Calculated properties

GAM predicts that HfZrSn2Se8 [I-4m2] has a formation enthalpy of -0.35 eV atom⁻¹.

r2SCAN gives CsZnSb [P63/mmc, No. 194] a formation enthalpy of -0.51 eV atom⁻¹.

WC predicts that La4AuGa [P4/mmm] has a formation enthalpy of -0.40 eV atom⁻¹.

PBEsol predicts that ordered InP0.75Sb0.25 [P3m1, No. 156] has a formation enthalpy of -0.13 eV atom⁻¹.